compound; case; theory; remark; site-projected s spin magnetisation (PAW sphere) [electrons]
amorphous InGaZnO4 with a low mass density of 4.75 g cm⁻³; "H atom (no metal; nearest O at 2.91 and 3.33 Å; H at 0.747 Å) at an O vacancy holding two H (charge +1; as H2; the missing O was bonded to 1 Ga and 2 Zn; nearest metals Ga at 1.8 Å, Zn at 2.6 Å, Zn at 2.8 Å, In at 3.1 Å and Ga at 3.7 Å)"; HSE06 on r2SCAN geometries; "a learned potential made the glass; the structure isn't a minimum in HSE06; this form is never the stable one in HSE06"; 0.001